Simulation summary

We ran r²SCAN on ReCaO₄Cl in C2/m and found that its hole mass (along b) is 2.2 m_e and its hole mass (along a) is 4.8 m_e.
We ran r²SCAN+rVV10 on BaLaAgS3 in Pnma and found that its hole mass (along b) is 1.0 m_e, its hole mass (along c) is 1.2 m_e and its hole mass (along a) is 2.0 m_e.
We ran r²SCAN+U+rVV10 on PdFe₂Br₈ in C2/m and found that its hole mass (at 28° from c) is 6.5 m_e and its hole mass (at 2° from [101]) is 39 m_e.
We ran r²SCAN on In₂Cu₂SiS₆ in Cc and found that its hole mass (along b) is 1.4 m_e, its hole mass (at 4° from c) is 2.1 m_e and its hole mass (at 4° from the normal to the bc plane) is 3.9 m_e.
When CeSr₂S₄ in Pbam is calculated with r²SCAN+rVV10, the hole mass (along b) is 1.8 m_e, the hole mass (along c) is 3.1 m_e and the hole mass (along a) is 3.8 m_e.
We ran r²SCAN+rVV10 on ThCuRbSe₃ in Cmcm and found that its hole mass (along a) is 0.51 m_e, its hole mass (along c) is 2.2 m_e and its hole mass (along b) is 20 m_e.
When Sc₃HoLi₄Se₈ in R3̄m is calculated with r²SCAN, the hole mass (in the ab plane) is 0.54 m_e and the hole mass (along c) is 1.3 m_e.
When Gd₅As₂O₁₀F in P1 is calculated with r²SCAN, the hole mass (at 13° from [1−1−1]) is 4.3 m_e and the hole mass (at 13° from [111]) is 8.0 m_e.
When RbKPdS2 in Imm2 is calculated with r²SCAN+rVV10, the hole mass (along a) is 0.71 m_e, the hole mass (along b) is 2.2 m_e and the hole mass (along c) is 27 m_e.
When InCmCl6 in C2 is calculated with r²SCAN+rVV10, the hole mass (at 19° from the normal to the ab plane) is 1.3 m_e, the hole mass (along b) is 7.7 m_e and the hole mass (at 19° from a) is 8.4 m_e.
When Sm₂Se₅O₁₃ in P2₁/c is calculated with r²SCAN+rVV10, the hole mass (at 4° from a) is 5.1 m_e, the hole mass (along b) is 5.5 m_e and the hole mass (at 4° from the normal to the ab plane) is 12 m_e.
We ran r²SCAN+rVV10 on SeS₂ (selenium disulphide) in C2 and found that its hole mass (at 16° from the normal to the ab plane) is 0.43 m_e, its hole mass (along b) is 0.61 m_e and its hole mass (at 16° from a) is 1.5 m_e.